Computed values

Within r2SCAN meta-GGA, Hf6N2O (space group P-31m, no. 162) is found to have an energy of formation of -1.52 eV per atom. Within r²SCAN+rVV10, intermetallic Ni2RhIr2 (space group C2/m, no. 12) is found to have an energy of formation of 0.02 eV per atom. Ca2O11Pb3Si3 (space group P-6, no. 174) was studied in r²SCAN+rVV10, where its energy of formation equals -2.67 eV per atom. AlSbTe3 (space group R3m, no. 160) was studied in HSE06+D3, where its energy of formation equals -0.24 eV per atom.